Formula  Case  Method  Remark  Time to peak potential energy [fs]  PKA displacement at the potential energy maximum [Å]  Shortest Ga-Ga interatomic distance in the supercell during the trajectory [Å]  Shortest Ga-In interatomic distance in the supercell during the trajectory [Å]  Shortest Ga-O interatomic distance in the supercell during the trajectory [Å]  Shortest Ga-Zn interatomic distance in the supercell during the trajectory [Å]
InGaZnO₄  O knock-on, layered, Ga/Zn-ordered structure, axes b < a < c, bonded to 3 In and 1 Zn, 182-atom cell at 0 K, kicked about 3° off [-100], 30° from pointing at a bonded neighbour, on a line that passes 1.1 Å from the In atom 1.9 Å ahead, one trajectory after a recoil of 17.2 eV  r²SCAN molecular dynamics  may be off, as a trajectory didn't conserve energy well  84.3  2.75  2.96  3.07  1.64  2.83